Simulation summary

We ran HSE06+D3(BJ) on Lu2YF3Br6 (space group C2/m) and found that its bulk modulus K is 27 GPa.
We ran r2SCAN meta-GGA on SnGe5N8 (space group F-43m) (ε_biax = +1.6% in the (001) plane) and found that its strain energy is 5.607 meV per atom and its half-trace of the in-plane stress tensor (compression negative) is 5.239 GPa.
We ran r2SCAN meta-GGA on AlAgSTe (space group I212121) and found that its m_e* is 0.22 m_e.
When Ga2Mo3ZrC2 (space group P3m1) is calculated with r2SCAN+SOC, the ΔE_f is -0.34 eV atom⁻¹.
When Zn2Ru3Ta (space group P4/mmm) is calculated with HSE06 hybrid DFT, the atomic volume is 14.2 Å³ per atom.
When PtLaSbO6 (space group P312) (ε_biax = +1.6% in the (0001) plane) is calculated with DFT-LDA, the computed smallest direct gap is 2.437 eV.
We ran PET-OMAD-S (machine-learned potential) on Zr3TaC2N2 (space group Cmmm) and found that its atomic volume is 11.8 Å³ per atom.
When GaAlIn2As2Sb2 (space group Pm) (ε_biax = -1.5% in the (001) plane) is calculated with DFT-LDA, the atomic volume is 27.2 Å³ per atom.